DFT results

At the r2SCAN+rVV10 level, a surface O atom (bonded to Ga, Zn and In, and to Si of the adsorbate; 1.8 Å below the adsorbate-free surface's top heavy atom) beside intact adsorbed SiF4 on clean a-InGaZnO4 slab (coverage = 0.86/nm2) (remark: one small patch, and a learned potential made the glass) shows an O-Ga bond distance of 1.95 Å, an O-Zn bond distance of 2.02 Å, an O-In bond distance of 2.24 Å and an O–Si(ads) bond length of 1.90 Å.

At the r2SCAN+rVV10 level, a surface O atom (bonded to Ga, and to Si of the adsorbate; 0.1 Å below the adsorbate-free surface's top heavy atom) beside the adsorbed product of the step O-H* + SiMe3(NMe2) → O-SiMe3* + HNMe2 on GaAs(110) surface with every topmost Ga capped by one OH and every topmost As by one H (coverage = 0.74/nm2) (remark: the surface is metastable, as it has a lower form; the product may have lower forms) shows an O-Ga bond distance of 1.80 Å and an O–Si(ads) bond length of 1.64 Å.